Calculated properties

TiYTa2O8 (C2) by GGA-PBE => maximum local spin moment 0.728 Bohr magnetons